formula & symmetry & functional & CIE 1976 lightness & CIELAB a* & b* (CIELAB color) & metric chroma C*_ab \\
\hline
tetragonal Ca2MgRh2 & P4/mbm, No. 127 & r²SCAN & 77 & 2 & 0.00 & 2 \\
Pd8AlSn2 & Immm & r²SCAN & 82 & 0.00 & 3 & 3 \\